| Compound | Space group | Case | Theory | Remark | Result |
|---|---|---|---|---|---|
| YCo2Ga2 | I4/mmm | - | HSE06 | - | density of states within about 0.2 eV of the Fermi level 0.373 states/eV per atom |
| In2Ga2STe5 | Cm | - | LDA | - | density of states within about 0.2 eV of the Fermi level 0.089 states/eV per atom |
| MoSn3Se8 | - | sheet | v2-sregTM | not the ground state | density of states within about 0.2 eV of the Fermi level 0.289 states/eV per atom; spin polarisation near the Fermi level 36.81 %; largest spin moment on one atom 0.983 μB |
| Fe5Pt4Mn | P4/mmm | - | r²SCAN | - | density of states within about 0.2 eV of the Fermi level 0.602 states/eV per atom; spin polarisation near the Fermi level -51.89 %; shear modulus (Hill average) 83.41 GPa; Young's modulus (Hill average) 218.1 GPa; elastic constant C11 366.4 GPa; elastic constant C12 77.10 GPa |
| 1T-VTe2 | P-3m1 | -0.5% uniaxial strain along [0001] | rev-vdW-DF2 | - | density of states within about 0.2 eV of the Fermi level 0.744 states/eV per atom; mean Fermi velocity 2.849 10⁵ m/s; spin polarisation near the Fermi level 7.56 %; largest spin moment on one atom 0.793 μB; orbital moment of the most magnetic element -0.010 μB; energy relative to the unstrained cell 0.046 meV/atom |
| VReTe4 | Cm | at 4 GPa | optB86b-vdW | - | density of states within about 0.2 eV of the Fermi level 0.500 states/eV per atom |
| Nb₄Al₃ | I4/mmm | - | r²SCAN | - | density of states within about 0.2 eV of the Fermi level 0.853 states/eV per atom |
| Fe₃Co₂PtNi₂ | Fmmm | - | HSE06 | doubtful: the cell isn't fully relaxed | density of states within about 0.2 eV of the Fermi level 0.261 states/eV per atom; spin polarisation near the Fermi level -30.30 %; largest spin moment on one atom 3.459 μB |
| Cr₆InSi | Pm3̄ | biaxially strained by -1% in the (001) plane | r2SCAN+rVV10 | - | density of states within about 0.2 eV of the Fermi level 0.591 states/eV per atom |
| IrCoAl2 | P4/mmm | +3% biaxial strain in the (001) plane, other dimensions held | WC | - | density of states within about 0.2 eV of the Fermi level 0.299 states/eV per atom; mean Fermi velocity 4.336 10⁵ m/s; spin polarisation near the Fermi level 26.81 %; largest spin moment on one atom 0.386 μB |
| Pb₂CGe | R3m | uniaxial strain ∥ [0001]: +1.5% | PBEsol | - | density of states within about 0.2 eV of the Fermi level 0.279 states/eV per atom; mean Fermi velocity 5.683 10⁵ m/s; energy relative to the unstrained cell 1.270 meV/atom; uniaxial stress, positive in tension 1.011 GPa |
| Cd₂Sn₂Se₃Te | Amm2 | - | HSE06 | - | density of states within about 0.2 eV of the Fermi level 0.142 states/eV per atom |
| CaCo₂Pb₂ | I4/mmm | - | LAK | - | density of states within about 0.2 eV of the Fermi level 0.392 states/eV per atom |
| Cr₂MoVN₄ | P6̄m2 | biaxially strained by -1.5% in the (0001) plane | HSE06 | - | density of states within about 0.2 eV of the Fermi level 0.322 states/eV per atom; energy relative to the unstrained cell 9.927 meV/atom; mean in-plane stress, positive in tension -12.45 GPa |
| SnNi5 | P-62m | - | HLE17 | - | density of states within about 0.2 eV of the Fermi level 0.976 states/eV per atom; spin polarisation near the Fermi level -28.25 %; largest spin moment on one atom 0.131 μB |
| AgSnSb | P3m1 | biaxially strained by +0.5% in the (0001) plane | vdW-DF-C09 | doubtful: it relaxed to a cell whose proportions differ from the given one's by over 8% | density of states within about 0.2 eV of the Fermi level 0.505 states/eV per atom; mean Fermi velocity 9.011 10⁵ m/s; energy relative to the unstrained cell 0.240 meV/atom; mean in-plane stress, positive in tension 0.128 GPa |
| Mg₃La₃Pt₂Pd | P6̄2m | - | r²SCAN | - | density of states within about 0.2 eV of the Fermi level 0.721 states/eV per atom |
| TaRh6Au2 | Immm | - | PBEsol | - | density of states within about 0.2 eV of the Fermi level 1.127 states/eV per atom |
| Fe₂Rh₅Pt | I4/mmm | biaxially strained by +3% in the (001) plane | TPSS | - | density of states within about 0.2 eV of the Fermi level 0.883 states/eV per atom; spin polarisation near the Fermi level 8.09 %; largest spin moment on one atom 3.154 μB |
| Ru₂MoCrN₄ | P6̄m2 | - | HSE06 | - | density of states within about 0.2 eV of the Fermi level 0.627 states/eV per atom |
| FeCu₃ | I4/mmm | lattice parameters set to FeIr₃ values | LDA | - | density of states within about 0.2 eV of the Fermi level 1.091 states/eV per atom; mean Fermi velocity 2.471 10⁵ m/s; spin polarisation near the Fermi level -70.84 %; largest spin moment on one atom 2.821 μB |
| KBiN₂ | Fd3̄m | - | TASK | - | density of states within about 0.2 eV of the Fermi level 0.759 states/eV per atom |
| Sc5IrIn4 | P4/mmm | +1% biaxial strain in the (001) plane, other dimensions held | LAK | - | density of states within about 0.2 eV of the Fermi level 0.737 states/eV per atom |
| Zr₂CrAg | P4/mmm | - | AM05 | - | density of states within about 0.2 eV of the Fermi level 1.056 states/eV per atom; mean Fermi velocity 2.960 10⁵ m/s |
| Ru₃ZnSi₂ | P4/mmm | pressurized to 12 GPa | MS-PBEl | - | density of states within about 0.2 eV of the Fermi level 0.579 states/eV per atom |
| Eu2AgAuAs2 | P-6m2 | +3% uniaxial strain along [1-100], other dimensions held | PBEsol | - | density of states within about 0.2 eV of the Fermi level 1.507 states/eV per atom; spin polarisation near the Fermi level 96.28 %; largest spin moment on one atom 6.578 μB; energy relative to the unstrained cell 8.216 meV/atom; uniaxial stress, positive in tension 3.981 GPa |
| Li₃AuZn | C2/c | - | LDA | - | density of states within about 0.2 eV of the Fermi level 0.315 states/eV per atom |
| 1T-hafnium ditelluride | P3̄m1 | - | LDA | - | density of states within about 0.2 eV of the Fermi level 0.285 states/eV per atom; mean Fermi velocity 4.238 10⁵ m/s |
| Gd₃Se₂F₄ | I4/mmm | - | r²SCAN | doubtful: the run may have ended in a false, metastable or unconverged electronic or spin state | density of states within about 0.2 eV of the Fermi level 1.606 states/eV per atom; spin polarisation near the Fermi level -94.46 %; largest spin moment on one atom 6.903 μB |
| LaCuPb | P63mc | - | r2SCAN+SOC | - | density of states within about 0.2 eV of the Fermi level 0.193 states/eV per atom |
| ordered ScSn₀.₇₅Ge₀.₂₅ | Pmm2 | [001] axis strained by -3%, remaining dimensions unchanged | PBEsol | - | density of states within about 0.2 eV of the Fermi level 0.579 states/eV per atom; energy relative to the unstrained cell 12.68 meV/atom; uniaxial stress, positive in tension -6.214 GPa |
| TaNb3Co2Si4 | Cm | - | r²SCAN | - | density of states within about 0.2 eV of the Fermi level 0.588 states/eV per atom |